Calculations on tetragonal Cu₅AgNb₂Ti₂ [P4mm, no. 99] with DFT-PBEsol yield an E_f of 0.03 eV per atom.